| compound | symmetry | case | theory | remark | a_iso(²⁷Al) [MHz] | ²⁷Al dipolar hyperfine coupling b (A∥ = a_iso + 2b) [MHz] |
|---|---|---|---|---|---|---|
| wurtzite AlN | P63mc | W on Al's site, charge -1, spin 2, about Cs symmetry, nucleus: Al with 4 N at 1.85 to 1.91 Å, 2.92 Å from the atom with the most spin, mean of 2 alike | r2SCAN on HSE06 geometries | sensitive to the k-mesh; the isotropic part lacks core polarization | 4.93 | 1.10 |